{"formula": "cubic SrZrO3(100)/Ge(110) interface, coincidence cell 4", "xc": "r2SCAN+rVV10 with HSE06 band edges", "valence offset (film less substrate) [eV]": -3.03, "conduction offset (film less substrate) [eV]": 1.15}
{"formula": "Pd4Se(001) on a cubic LaAlO3(100) substrate, coincidence cell 2", "xc": "r2SCAN+rVV10", "shortest distance across [Å]": 2.20, "interface dipole [eV]": 1.61}
{"formula": "Ag2SiS3(001)/CdO(100) interface", "xc": "r2SCAN+rVV10 with HSE06 band edges", "valence offset (film less substrate) [eV]": -0.118, "conduction offset (film less substrate) [eV]": 1.51}
{"formula": "SrF2(110) on a ZnCr2O4(110) substrate", "xc": "r2SCAN+rVV10", "work of separation [J/m²]": 1.04, "shortest distance across [Å]": 2.03, "interface dipole [eV]": -2.17}